We ran r2SCAN+rVV10//rev-vdW-DF2 on the reaction Mo(C6H6)(CO)3* → Mo(cyclo[CCHCHCHCHCH])(CO)3* + H* on Mo(110) precovered with 11.4 O per nm² (1.75 nm² cell) (remark: this method puts whole depositions too far uphill; the layer rearranges into a higher form than its reference, and a lower one may exist; the layer has a lower arrangement that the search missed) and found that its reaction energy at infinite separation of the adsorbed species is 0.88 eV.
We ran RPBE//rev-vdW-DF2 on the decomposition of surface-bound CHCCHCO to surface-bound CCCHCO and hydrogen adatom on Ru(10-11) (remark: not checked against measurements) and found that its reaction energy at infinite separation of the adsorbed species is 0.13 eV.